Computed values

Fe3GaSn2 [P6/mmm] by HSE06 hybrid DFT => magnetic moment 0.00 μ_B/atom
Ta2Co [I4/mcm], -1% equibiaxial strain in (001) by PET-OMAD-S (machine-learned potential) (remark: without LO-TO splitting) => highest Γ-point phonon frequency 286 1/cm
CsMgCuSe2 [Cmme] by DFT (PBEsol) => Debye temperature (elastic) 173.3 K
ordered LiIn0.5Ga0.5Se2 [I-4], at 6 GPa by B3LYP => volume 22.7 Å3/atom
Sr2AsI [R-3m], under uniaxial strain of -1.5% in the [1-100] direction by r2SCAN meta-GGA => minimum optical phonon frequency ω_min at the Γ point (imaginary modes negative) 56.60 1/cm
Li3YAs2 [P-3m1] by mBEEF => ΔHf -1.15 eV/atom
SrGe3Si [I4mm] by r2SCAN meta-GGA => electron-phonon resistivity at 300 K 20.2 μΩ·cm
Sc2FeRuIn2 [Amm2] by optB86b-vdW => ΔHf -0.29 eV/atom
wurtzite-stannite MgCu2SiSe4, under uniaxial strain of +2.4% in the [010] direction by HISS+SOC => calculated lowest direct band-gap energy E_dir 2.536 eV
TiMoGe [P4/nmm] by PET-OMAD-S (machine-learned potential) => minimum optical phonon frequency ω_min at the Γ point (imaginary modes negative) 94.01 1/cm
δ-Al3Ni2, [11-20] axis strained by -3%, remaining dimensions unchanged by HISS => density of states within about 0.2 eV of the Fermi energy 0.188 states/eV per atom, energy difference ΔE with respect to the unstrained lattice 10.66 meV atom⁻¹, tension-positive uniaxial stress -8.857 GPa
CoCuSn2 [P-3m1] by HSE03+SOC => density of states within about 0.2 eV of the Fermi energy 0.473 states/eV per atom, ⟨vF⟩ 7.577 10⁵ m/s
Pb2AlTaO6 [Fm-3m], -3% equibiaxial strain in (001) by SevenNet-l3i5 (machine-learned potential) => energy difference ΔE with respect to the unstrained lattice 20.04 meV atom⁻¹, average in-plane stress (tensile positive) -9.020 GPa
PbSiC [Imm2] by r2SCAN+D3(BJ) => ΔHf 0.94 eV/atom
Sr4IrAu [P4/mmm] by PET-OMat-S (machine-learned potential) (remark: without LO-TO splitting) => highest Γ-point phonon frequency 142 1/cm
LaRhGe [P4/nmm] by PBEsol+DMFT => calculated Eg 0.00 eV
InGa2P3 [Cmc21], +1.2% biaxial strain in the (100) plane by DFT (PBEsol) => energy difference ΔE with respect to the unstrained lattice 3.183 meV atom⁻¹, average in-plane stress (tensile positive) 1.936 GPa
ordered Mg0.5Zn0.5S0.25Se0.75 [P3m1], under uniaxial strain of -1% in the [11-20] direction by r2SCAN+D3(BJ)-ATM => energy difference ΔE with respect to the unstrained lattice 0.467 meV atom⁻¹, tension-positive uniaxial stress -0.645 GPa
ordered Mg0.5Hg0.5Se [P-4m2], (001)-plane biaxial strain: +3.6%, cell clamped out of plane by r2SCAN meta-GGA => energy difference ΔE with respect to the unstrained lattice 22.31 meV atom⁻¹, average in-plane stress (tensile positive) 3.336 GPa
Mn2Ge [P63/mmc], +1.5% shear deformation between [0001] and [11-20] by HISS => density of states within about 0.2 eV of the Fermi energy 0.458 states/eV per atom, spin polarization near EF -38.98 %, largest atomic spin magnetic moment 4.504 μB
ordered AlP0.2As0.2Sb0.6 [Imm2] by PBEsol+D3(BJ) (remark: doubtful: it includes the strain energy of another functional's geometry) => ΔHf -0.15 eV/atom
SrTaN2 [R-3m], constrained to the CaTaN2 lattice by DFT (PBEsol) => electron-phonon resistivity at 300 K 21.9 μΩ·cm
Nb5Ru [P4/mmm] by HSEsol => calculated Eg 0.00 eV
BaAs2Te4 [R-3m] by DFT-LDA => elastic modulus C44 49.87 GPa, Poisson's ratio (Hill) 0.266, longitudinal sound velocity vl (polycrystalline) 3.793 km/s, polycrystalline transverse sound velocity 2.143 km/s, Debye temperature (elastic) 227.8 K